Task: estimate the HSE06@PBE result for YInF6 (P4/mmm) (+1.5% biaxial strain in the (110) plane, other dimensions held).
Answer: calculated Eg (direct) 6.982 eV

Q: What does HSE06@PBE give for AlGa2As3 (I-4m2)?
A: The calculated Eg (direct) is 1.630 eV.

Q: What does HSE06@PBE give for α-LiAlO2 (-1.2% biaxial strain in the (0001) plane)?
A: The calculated Eg (direct) is 8.662 eV.

Q: What does GW (G0W0@PBEsol) give for pyrite-type MgF2?
A: The calculated Eg (direct) is 11.19 eV.
As measured, MgF2 (P42/mnm) has a band gap of 12.0 eV.

Q: What does DFT-PBEsol give for Cd2ZnTe3 (P3m1) (-3.6% biaxial strain in the (0001) plane, other dimensions held)?
A: The calculated Eg (direct) is 0.742 eV.

Q: What does HSEsol give for CSi2O6 (C222)?
A: The calculated Eg (direct) is 7.913 eV.

Q: What does HSE06@PBE give for Mg2Zn2STe3 (Pmm2)?
A: The calculated Eg (direct) is 2.011 eV.

Task: estimate the B3PW91 result for SiGe3 (P-6m2).
Answer: calculated Eg (direct) 1.373 eV